Computed values

Compound	Space group	Case	Functional	Remark	Conduction band minimum below the vacuum level [eV]
PtFeSi2(001)	P21	4.7 Å thick layer	PBEsol	doubtful	5.07
Sc2SeTe2	-	neutral Te vacancy (6-fold site) in a sheet, 35-atom cell	PBEsol	doubtful	4.71
ZnMg2S3(11-20)	P-3m1	5.4 Å thick layer	HSE06@PBE	doubtful: the step to a band edge, which was taken from another method's bands, may not hold here	4.02
ordered CdS0.5Se0.5(11-20)	R3m	4.3 Å thick layer	PBEsol	-	3.83
K2ClBr	P4/mmm	(110) surface, 13.1 Å film	WC	-	1.51
Sn2Ge2Se3S	-	2D sheet	LDA	doubtful	4.05
Ga3PAs2	Imm2	(010) surface, 11.8 Å film	HSE06@PBE	-	3.77
GeTiO3	R-3	2D sheet, layer number N = 1	PBEsol	-	3.90